Formula	Symmetry	Case	Functional	VBM depth below vacuum [eV]
Ca2MgTe3	Cmc21	(310) surface	r²SCAN+rVV10	5.39
orthorhombic Cs2F4Sr	Cmce	(010) face	r²SCAN+rVV10	6.52
orthorhombic Ag2GeS4Sr	I222	(100) face	r²SCAN+rVV10	5.53
hexagonal BN3Zn3	P63/m	(11-20) face	r2SCAN	4.53
monoclinic As3SbSi3	C2/m	(100) face	r²SCAN+D4	5.05
monoclinic Cl4Cr12F2Ge6O27	C2	(001) face	r²SCAN+U+rVV10	7.39
rhombohedral N3TaTi	R-3	(0001) face	r2SCAN	7.35
monoclinic ordered Mg0.3Zn0.7F2	P2/m	(105) face	r2SCAN	8.52
triclinic Al3F12Pd	P-1	(011) face	r2SCAN	9.87
hexagonal O3SnTi	P6322	(0001) face	r²SCAN+rVV10	4.90
tetragonal F12LiMg4Rh	I41md	(100) face	r2SCAN	6.67
orthorhombic CaCdO12Pd2Sn4	Pmmm	(021) face	r²SCAN+rVV10	5.05
MoSiN3H	R3m	(11-20) surface	r²SCAN+D4	4.70
monoclinic Al2Be2MnNiO8	P21/c	(112) face	r²SCAN+U	6.62
orthorhombic rubidium pertechnetate (RbTcO4)	Pbcn	(010) face	r²SCAN+rVV10	7.72
cubic Ba2GeO6Ti	Fm-3m	(211) face	r2SCAN	5.87